Simulation summary

r²SCAN run on HfNi2Ga (space group Fm-3m), in the TiNi2Ga lattice finished: average nearest-neighbor distance ⟨dNN⟩ = 2.526 angstrom, mean bond length between the Hf site and its 8 nearest neighbours = 2.526 angstrom
r²SCAN run on SrAg2GeS4 (space group I222), on the lattice of BaAg2GeS4 finished: average nearest-neighbor distance ⟨dNN⟩ = 2.425 angstrom, mean bond length between the Sr site and its 8 nearest neighbours = 3.301 angstrom
r²SCAN run on InGa3P2Sb2 (space group R3m), applied [11-20]–[1-100] shear of +3% finished: average nearest-neighbor distance ⟨dNN⟩ = 2.486 angstrom, minimum distance from Sb to its nearest neighbors = 2.586 angstrom, largest Sb–ligand distance in the first coordination shell = 2.792 angstrom
r²SCAN run on Zn2ScPd3 (space group P4/mmm), in the Mg2ScPd3 lattice finished: average nearest-neighbor distance ⟨dNN⟩ = 2.757 angstrom, mean bond length between the Zn site and its 14 nearest neighbours = 2.933 angstrom
r²SCAN run on CaLaAuCu (space group P3m1), in the CaLaIrCu lattice finished: average nearest-neighbor distance ⟨dNN⟩ = 2.718 angstrom, mean bond length between the Au site and its 2 nearest neighbours = 2.527 angstrom
HSE run on Ruddlesden-Popper Ba2SnO4 (space group I4/mmm), +4.5% shear strain between [001] and [100] finished: average nearest-neighbor distance ⟨dNN⟩ = 2.230 angstrom, minimum distance from O to its nearest neighbors = 2.057 angstrom, largest O–ligand distance in the first coordination shell = 2.077 angstrom
r²SCAN run on Ta2VN3 (space group Ima2) finished: average nearest-neighbor distance ⟨dNN⟩ = 2.041 angstrom, lattice parameter a = 5.641 angstrom, b = 8.855 angstrom, cell length c = 5.124 angstrom, mean bond length between the V site and its 6 nearest neighbours = 2.091 angstrom
r²SCAN run on CsK2TlCl4 (space group P2/m), +2.4% biaxial (001) strain at constant perpendicular cell length finished: average nearest-neighbor distance ⟨dNN⟩ = 3.242 angstrom, minimum distance from Tl to its nearest neighbors = 3.330 angstrom, largest Tl–ligand distance in the first coordination shell = 3.338 angstrom
GGA-PBEsol run on Ca3Pb6BiSb2 (space group C2/m), in the Ca3In6BiSb2 lattice finished: average nearest-neighbor distance ⟨dNN⟩ = 3.188 angstrom, mean bond length between the Pb site and its 12 nearest neighbours = 3.341 angstrom
HSE06+D3 run on GaCl (space group C2/m), applied [100]–[010] shear of +3.6% finished: average nearest-neighbor distance ⟨dNN⟩ = 2.407 angstrom, minimum distance from Cl to its nearest neighbors = 2.407 angstrom, largest Cl–ligand distance in the first coordination shell = 2.408 angstrom
r²SCAN run on PbHgSeTe (space group P3m1), in the CdHgSeTe lattice finished: average nearest-neighbor distance ⟨dNN⟩ = 2.760 angstrom, mean bond length between the Pb site and its 4 nearest neighbours = 2.943 angstrom
HSE run on K2TeS2 (space group Cmc21), in the Rb2TeS2 lattice finished: average nearest-neighbor distance ⟨dNN⟩ = 2.807 angstrom, mean bond length between the K site and its 9 nearest neighbours = 3.608 angstrom
HSE run on CsRbAuBr (space group F-43m), in the CsRbAuI lattice finished: average nearest-neighbor distance ⟨dNN⟩ = 3.854 angstrom, mean bond length between the Br site and its 8 nearest neighbours = 3.854 angstrom
r²SCAN run on IrRhZnAl (space group F-43m), -2.4% biaxial (110) strain at constant perpendicular cell length finished: average nearest-neighbor distance ⟨dNN⟩ = 2.523 angstrom, minimum distance from Al to its nearest neighbors = 2.522 angstrom, largest Al–ligand distance in the first coordination shell = 2.570 angstrom
r²SCAN run on ZrPtGe2 (space group P4/nmm), in the ZrCoGe2 lattice finished: average nearest-neighbor distance ⟨dNN⟩ = 2.645 angstrom, mean bond length between the Pt site and its 4 nearest neighbours = 2.583 angstrom
r²SCAN run on LaCuZnAl2 (space group I-4m2), in the LaAuZnAl2 lattice finished: average nearest-neighbor distance ⟨dNN⟩ = 2.726 angstrom, mean bond length between the Cu site and its 4 nearest neighbours = 2.559 angstrom
r²SCAN run on Zr8Pt2AgAu (space group I4/mmm), -2.4% biaxial (100) strain at constant perpendicular cell length finished: average nearest-neighbor distance ⟨dNN⟩ = 2.873 angstrom, minimum distance from Au to its nearest neighbors = 2.922 angstrom, largest Au–ligand distance in the first coordination shell = 3.297 angstrom
r²SCAN run on Ag2PdS2 (space group Cmc21), in the Na2PdS2 lattice finished: average nearest-neighbor distance ⟨dNN⟩ = 2.457 angstrom, mean radius of the first coordination shell around the silver site = 2.874 angstrom
r²SCAN run on NbTaCo (space group Imma), on the lattice of NbTaV finished: average nearest-neighbor distance ⟨dNN⟩ = 2.721 angstrom, mean bond length between the Co site and its 6 nearest neighbours = 2.595 angstrom
r²SCAN run on Zr2HfN (space group Immm), in the Zr2TiN lattice finished: average nearest-neighbor distance ⟨dNN⟩ = 2.159 angstrom, mean bond length between the Hf site and its 2 nearest neighbours = 2.041 angstrom
r²SCAN run on Rb2ZnGeSe4 (space group I-42m), -3% biaxial (100) strain at constant perpendicular cell length finished: average nearest-neighbor distance ⟨dNN⟩ = 2.596 angstrom, minimum distance from Zn to its nearest neighbors = 2.483 angstrom, largest Zn–ligand distance in the first coordination shell = 2.483 angstrom
HSE06+D3 run on TeAsBr (space group P63mc), in the TeAsCl lattice finished: average nearest-neighbor distance ⟨dNN⟩ = 2.774 angstrom, mean bond length between the Br site and its 3 nearest neighbours = 2.861 angstrom
GGA-PBEsol run on Os4Al3Si (space group P4/mmm), in the Fe4Al3Si lattice finished: average nearest-neighbor distance ⟨dNN⟩ = 2.422 angstrom, mean radius of the first coordination shell around the osmium site = 2.537 angstrom
r²SCAN run on rhombohedral GeTe, applied [11-20]–[1-100] shear of +1.8% finished: average nearest-neighbor distance ⟨dNN⟩ = 2.805 angstrom, minimum distance from Te to its nearest neighbors = 2.805 angstrom, largest Te–ligand distance in the first coordination shell = 3.324 angstrom